Simulation summary

At the PBEsol level, ScZnIn (P-62m) shows a bulk modulus B0 of 80 GPa.

At the SevenNet-0 (machine-learned potential) level, Sr2SbBr (I41/amd) shows an enthalpy of formation of -1.50 eV per atom.

At the PBEsol level, Li_i^{0} in MgCd2SeTe2 (C2) (calculated in a cell of 24 atoms) shows a largest atomic shift in the host crystal of 1.535 Å.

At the r²SCAN+D4 level, Ag7In6 (R-3m) (remark: doubtful) shows a density of states within about 0.4 eV of the Fermi energy of 0.324 states/eV per atom.